{"compound": "rhombohedral BaTiO3", "space_group": "R3m", "system": "at 7.5 GPa", "method": "GGA-PBEsol", "remark": "doubtful", "shortest Ti–neighbor distance in the first coordination shell [Å]": 1.918}